First-principles data

The reaction H2(g) + CH3* → H* + CH4(g) (exchange with a surface group; the molecule's H atom bonds to the surface group's C atom, and the rest of the molecule stays on the surface) at a surface In atom on otherwise clean InSb(110) (a neighbouring Sb bears H, 1.80 nm² cell) was studied in HSE06-D3(BJ)//r2SCAN+rVV10 (remark: not checked against measurements), where its E<sub>ads</sub> of the unreacted molecule (negative = bound) equals -0.11 eV, its energy of the separated products relative to the separated reactants equals -0.12 eV, its reaction energy to the adsorbed product state, referenced to the separated reactants, before desorption equals -0.38 eV and its energy required to desorb the gaseous product equals 0.25 eV. The band of the antisymmetric deformation of CH3 bonded to Si (6 modes per cell) at the reacting site after the step O-H* + SiMe3(NMe2) → O-SiMe3* + HNMe2 on Si<sub>0.5</sub>Ge<sub>0.5</sub>(100) with OH on the Si atom and H on the Ge atom of every dimer, alternating sides along the row (lateral cell size 1.2 nm²) was studied in PBEsol (remark: not checked against measurements; one random arrangement of the alloy; the product may have lower forms; rough, from few k-points), where its in-plane infrared intensity I<sub>x</sub> + I<sub>y</sub> per cell equals 120 km/mol. Within r2SCAN ΔSCF, an O atom (bonded to 2 W at 1.99 to 2.11 Å and 1 Hf at 2.04 Å; 2.9 Å from the defect's centre; 1.3 Å outside the electrode's outer plane that the polarization points away from) at N on O's site (1.3 Å outside the electrode's outer plane that the polarization points away from) in a stack of orthorhombic Hf0.5Zr0.5O2 between W(001) electrodes with 6.0 more O per nm² (remark: atoms' shifts narrowly missed their lab check; one small model of the interface; the stack has a lower, rebuilt form; the oxide's binding energies are probably too high) is found to have an O 1s BE (vs. E<sub>F</sub>, calibrated to one measured line) of 530.08 eV. Within PBEsol ΔSCF on r2SCAN+rVV10 geometries, a C atom (bonded to H and 2 C; one of 4 alike) of intact adsorbed benzotriazole on clean Ge(100)-p(2×2) surface with asymmetric dimers (adsorbed at an areal density of 0.78/nm²) (remark: not checked against measurements; less sure, as electrons probably drifted into a level that the hole pulls down) is found to have a core-level C 1s binding-energy shift (relative to C bonded to H and 2 C in gaseous benzotriazole, a mean over 4 such atoms) of -0.28 eV.